crystal & symmetry & system & method & remark & result \\
\hline
alpha-quartz SiO2 & P3221 & P_Si–Va_O pair & hybrid DFT (HSE06) & P_Si–v_O(+3) may not be converged & binding energy (positive if they attract) (P_Si(+1) + v_O(+2) → P_Si–v_O(+3)) -2.20 eV \\
(110)-oriented PbTe3 surface & P4/nmm & top layer PbTe3, then PbTe3 & r2SCAN+rVV10 & - & surface energy 0.2 J/m2 \\
Sc2O2S & P63/mmc & (0001) surface, ending in O over Sc & DFT (r2SCAN) & - & tensile surface stress averaged over directions 5.4 N/m \\
(11-20)-oriented Al(IO3)3 surface & P63 & top layer half a plane of Al, then O & DFT (r2SCAN) & - & outer atoms move out from slab middle (Al) -1.24 Å \\
(110)-oriented Zn2TiO4 surface & P4322 & top layer half a plane of Zn, then O & DFT (r2SCAN) & - & outer atoms move out from slab middle (Zn) -0.72 Å \\
LaV0.125Y0.875O3 & Pnma & substitutionally disordered alloy & r2SCAN+U & - & mixing energy 16.3 meV/atom; interaction parameter 0.745 eV per shared site; density 6.04 g/cm³; volume above Vegard's law 0.3 % \\
AgZnGaTe3 & Cm & Al_Zn center & DD-RSH-CAM & - & transition level above valence band (+1/0) 1.23 eV; transition level below conduction band (+1/0) 0.01 eV \\
bytízite (Cu3SbSe3) & - & Te_Sb center & DD-RSH-CAM & - & transition level above valence band (+1/-1) 0.52 eV; transition level below conduction band (+1/-1) 1.06 eV \\